- orthorhombic Rh$_{5}$Si$_{3}$ (Pbam), (101) slab: PBEsol vacuum work function 4.51 eV
- triclinic K$_{5}$Cu$_{3}$O$_{4}$ (P-1), temperature: 300: r²SCAN+U κ$_{L}$ along c at 300 K (r2SCAN+U, phonon BTE) 0.70 W/m·K
- orthorhombic HfTi$_{2}$N (Cmmm), spin-orbit: if heavy: the Boltzmann equation for a metal (on r²SCAN's electron-phonon coupling, with PBEsol's spin-orbit correction) phonon contribution to the electrical resistivity at 300 K at the r2SCAN level, with any spin-orbit coupling (SOC) correction included 21.97 μΩ cm, lowest principal resistivity ρ$_{min}$ at 300 K (phonon scattering only) 18.42 μΩ cm, ρ$_{max}$/ρ$_{min}$ over crystal directions 1.70, electron MFP at 300 K (r²SCAN, incl. SOC correction if any) 8.8 nm, electron Drude lifetime τ$_{D}$ at T = 300 K from r2SCAN, with spin–orbit correction if any 17.7 fs, r2SCAN resistivity of a square wire of width 8 nm at 300 K, including any spin-orbit correction 35.1 μΩ cm
- cubic BeAl$_{2}$O$_{4}$ (Fd-3m), temperature: 300, grain: 20: Boltzmann equation in r²SCAN Tr(κ$_{L}$)/3 at 300 K from DFT (r2SCAN) and the Boltzmann transport equation 34.95 W/m·K, minimum over directions of the lattice thermal conductivity κ$_{l}$ at 300 K from r2SCAN Boltzmann transport 34.95 W/m·K, max/min LTC anisotropy at 300 K (DFT-r2SCAN + BTE) 1.00, mean relative phonon linewidth at 300 K (BTE, r2SCAN) 0.55 %, coherence fraction κ$_{C}$/(κ$_{P}$ + κ$_{C}$) at 300 K from r2SCAN BTE calculations 2.60 %, r²SCAN κ$_{l}$,avg at T = 300 K and grain size d = 20 nm 12.5 W/m·K; vs experiment: BeAl2O4 (Pnma): thermal conductivity 23 W/(m K) (single crystal, undoped)